formula  system  method  remark  shortest bond length Ge-Ge [Å]  longest bond length Ge-Ge [Å]  bond length Ge-Mo (to the adsorbate) [Å]
Ge(100)-(2×1) with two H atoms per dimer, one at each end  surface Ge atom (bonded to 3 Ge, and to Mo of the adsorbate; level with the adsorbate-free surface's top heavy atom) beside the adsorbed product of the step Ge-H* + MoO2Cl2 → Ge-MoO2Cl* + HCl, θ = 0.78 nm⁻²  r2SCAN+rVV10  the product may have lower forms  2.45  2.50  2.57